DFT results

Cd₂HgO₃ (R3̄m, No. 166), (101̄0) surface plane, t_film = 3.9 Å | r2SCAN+D4 | WF 5.02 eV
Sc5SiSe4 (I4/m), (100) surface, 8.6 Å film | PBEsol | WF 3.22 eV
AgCu4Al2, (100) film, about 8 Å thick (on the ordered crystal's own axes), with Ni for the outermost Ag | HISS | WF 4.14 eV
Pt₂Al₃, (112̄0)-oriented film, about 8 Å thick, with germanium in place of the outermost aluminum | HSE06 | WF 4.78 eV
TaRh₂Al (P4/mmm, No. 123), (110) surface plane, t_film = 8.1 Å | LDA | WF 4.65 eV
V₁₁Mo (Immm, No. 71), (001) surface plane, t_film = 19.0 Å | HSE06 | WF 4.98 eV
ScAgGe (P6̄m2, No. 187), (112̄0) surface plane, t_film = 4.3 Å | r2SCAN+SOC | WF 4.17 eV
V₄CrIr₅ (P4/mmm, No. 123), (101) surface plane, t_film = 10.7 Å | r2SCAN-L | WF 4.40 eV
Mn₃P, (001)-oriented film, about 9 Å thick, with vanadium in place of the outermost manganese | r²SCAN (remark: doubtful) | WF 4.38 eV
Ba₉Ga₄ (I4/m, No. 87), (101) surface plane, t_film = 10.4 Å | r²SCAN | WF 2.26 eV
Hf₂Ti₃Ge₄ (P2₁/c, No. 14), (100) surface plane, t_film = 12.9 Å | PBEsol | WF 4.86 eV
Ti3WAl2C2 (P3m1), (11-20) surface, 6.0 Å film | r²SCAN | WF 3.48 eV
cesium borohydride, (001)-oriented film, around 14 Å in thickness, indices relative to the ordered structure's axes, outermost H exchanged for Br | PBEsol+D3(BJ) | WF 2.26 eV
Hf₅Rh₄Zn (P4/mmm, No. 123), (101) surface plane, t_film = 12.9 Å | HISS | WF 4.09 eV
ordered Hf₀.₅Ti₀.₅S₀.₅Se₁.₅ (Pm, No. 6), 2D sheet, 3L | N12 (remark: doubtful) | WF 5.25 eV
SrIn₂N₂ (P6₃/mmc, No. 194), (112̄0) surface plane, t_film = 5.2 Å | BEEF-vdW | WF 3.55 eV
TiSn4S5Se5, Bi substituting for S (site 1 of 5) in a sheet, 1 in 10 | LDA (remark: doubtful) | WF 5.03 eV
TiTaSb (I4/mmm, No. 139), (001) surface plane, t_film = 21.4 Å | r2SCAN+SOC | WF 3.52 eV
Ta₃Cu₂Al₃ (P3m1, No. 156), (112̄0) surface plane, t_film = 4.4 Å | r²SCAN | WF 4.27 eV
HfTiNbPd (P4mm, No. 99), (110) surface plane, t_film = 9.2 Å | r²SCAN | WF 4.21 eV
LaGa₆ (P4/nbm, No. 125), (101) surface plane, t_film = 9.4 Å | PBEsol | WF 4.23 eV
YScAuAg, (110)-oriented film, about 10 Å thick, with copper in place of the outermost silver | PBEsol | WF 3.38 eV
TbNiAl₂ (Cmcm, No. 63), (001) surface plane, t_film = 3.4 Å | PBEsol | WF 3.93 eV
Zr2FeSi2 (C2/m), (010) surface, 3.9 Å film | r²SCAN (remark: doubtful: the cells may be in different spin or electronic states, so their differences needn't come from the stated change) | WF 4.20 eV
BaGa₃ (P6₃/mmc, No. 194), (101̄1) surface plane, t_film = 14.5 Å | WC | WF 3.56 eV
Ir₂In₃ (P3̄m1, No. 164), (0001) surface plane, t_film = 16.5 Å | LDA | WF 4.40 eV
orthorhombic iron tetraboride, (001) surface plane, t_film = 7.5 Å | PBEsol | WF 5.39 eV
AuCd-type MoPt, (110) surface plane, t_film = 5.8 Å | r²SCAN | WF 4.62 eV
W3Mo2 (R-3m), (0001) surface, 9.1 Å film | PBEsol | WF 4.15 eV
FeCo₅ (P3̄m1, No. 164), (101̄0) surface plane, t_film = 6.8 Å | HSE12s (remark: doubtful: the cells may differ in a second way, such as a distortion that only some of them made, so their differences needn't come from the stated change) | WF 4.52 eV
BaY₄In₅ (P4/mmm, No. 123), (110) surface plane, t_film = 5.3 Å | WC | WF 2.72 eV
MnRhPtAl (F4̄3m, No. 216), (110) surface plane, t_film = 8.6 Å | WC | WF 4.86 eV